With r²SCAN molecular dynamics, we obtain for the recoil ejection of SiH from the surface of H-terminated Si(111) (one H per surface Si atom) (kick along the outward normal to the group SiH as a whole, which has 3 Si-Si bonds to the surface and whose Si lies 1.50 Å below the highest atom, 1.15 nm² cell at 0 K, one trajectory after a recoil of 8.74 eV) a vertical displacement of SiH at 7.2 fs of 0.54 angstrom, a vertical displacement of SiH at 15.06 fs of 1.05 angstrom, a vertical displacement of SiH at 25.26 fs of 1.57 angstrom, a vertical displacement of SiH at 37.77 fs of 2.02 angstrom, a vertical displacement of SiH at 56.36 fs of 2.53 angstrom and a vertical displacement of SiH at 79.9 fs of 3.01 angstrom.